First-principles data

* bare β-Si3N4(0001), surface Si atom (bonded to H and 3 N; 0.2 Å below the adsorbate-free surface's top heavy atom) beside reacted AsH3 (split into AsH (on N and Si), H (on Si) and H (on N)), coverage 0.67 per nm²: r2SCAN on r2SCAN+rVV10 geometries (remark: the surface is metastable, as it has a lower form; other products may be lower) Bader atomic charge q(Si) in the electronic ground state 2.97 e, Bader charge of Si with the core hole (hole charge included) 2.73 e
* silicon (100) surface in the 2×1 reconstruction with one chlorine atom bonded to each dimer atom, surface Si atom (bonded to 3 Si, and to O of the adsorbate; 1.9 Å below the adsorbate-free surface's top heavy atom) beside reacted BuPO3H2 (bonded to the surface, from which Cl came loose), adsorption density 0.42 nm⁻²: r2SCAN on r2SCAN+rVV10 geometries (remark: other products may be lower) Bader atomic charge q(Si) in the electronic ground state 0.74 e, Bader charge of Si with the core hole (hole charge included) -0.30 e